First-principles data

transition-state theory on r²SCAN+rVV10 predicts that the reaction O-[C6H15Si]* + Hf(NMe2)4 → O-Hf(NMe2)3* + [C6H15Si]NMe2 (Hf(NMe2)4 = tetrakis(dimethylamido)hafnium) at a full inhibitor layer of butyl(dimethylamino)dimethylsilane (bound by SiMe2(nBu)(NMe2) + H* → SiC6H15* + C2H7N; 2.1 per nm²), less one molecule per cell, on non-crystalline SiO₂ with 4.1 surface OH groups per square nanometer (1.45 nm² cell, gas at 10 Pa) (remark: not checked against measurements; an unconfirmed saddle; one patch of a glass that a learned potential made; the slab has a lower form; with estimated vibrations) has a log₁₀ of the net reaction rate per surface site (s⁻¹) at 150 °C, side reactions ignored of -16.2, a log₁₀ of the net reaction rate per surface site (s⁻¹) at 250 °C, side reactions ignored of -14.1 and a log₁₀ of the net reaction rate per surface site (s⁻¹) at 350 °C, side reactions ignored of -12.7.